Calculated properties

| Formula | Symmetry | Case | Theory | Remark | Result |
|---|---|---|---|---|---|
| KBiSTe | R3m | Se substituting for Te, 1 in 7 | DFT-r2SCAN | - | calculated widest DOS gap near the Fermi level EF 1.700 eV; calculated ε(lowest unoccupied) − ε(highest occupied) 1.700 eV |
| CuGe2Zr | P4/nmm | - | DFT-r2SCAN | - | lattice parameter along the a axis 3.784 Å; unit-cell parameter c 9.214 Å |
| CrNi3 | P63/mmc | neutral v_Cr center, 24-atom cell, Ni-rich | SevenNet-0 (machine-learned potential) | - | formation energy E_f 0.93 eV |
| NiRhTaZn | I-4m2 | Ti_Ta center, 1 in 8 | r2SCAN+SOC | doubtful: the average over energy may be far from the value at the Fermi level itself, and can even change the other way | D(E) averaged from about 0.4 eV below to about 0.4 eV above EF 0.369 states/eV per atom |
| As2Ge2Te5 | P-3m1 | In_Te center (next to 3 As), 1 in 20 | LAK | doubtful: it includes the strain energy of another functional's geometry | substitution energy E_sub -0.42 eV |
| AgGa2PtSr | P4/nmm | - | r2SCAN-L | doubtful: it includes the strain energy of another functional's geometry | formation energy per atom -0.62 eV/atom |
| Mo5Se9Te | Cm | - | MACE-MPA-0+D3(BJ) (machine-learned potential) | without LO-TO splitting | highest Γ-point phonon frequency 331 cm⁻¹ |
| L21 AlCo2Ti(110) surface | - | 8.1 Å film | WC | doubtful: it includes the strain energy of another functional's geometry | surface energy γ 2.48 J m⁻² |